* Ba3SiS3O2 (Cmm2): SevenNet-0+D3(BJ) (machine-learned potential) mean atomic volume 25.3 A^3/atom
* Pt4S3Se3Te2 (P1), As dopant on a Te site (As_Te) (site 1 of 2), 1 out of 4: HSE06+D3(BJ) substitution energy E_sub 0.31 eV
* DyCo2Si2 (I4/mmm): r²SCAN electronic density of states near the Fermi level (within about 0.2 eV) 0.588 states/eV per atom, spin polarization ratio near the Fermi energy -22.56 %, maximum spin magnetic moment on a single atom 4.882 μ_B
* Nb8V2Mo (C2/m): MACE-MPA-0 (machine-learned potential) lowest ω_opt(Γ) (< 0 if imaginary) 97.58 cm^-1